Calculated properties

BaBeSe2 (P3m1, trigonal) was studied in PET-OMat-S+D3(BJ) (machine-learned potential), where its formation energy equals -0.85 eV/atom.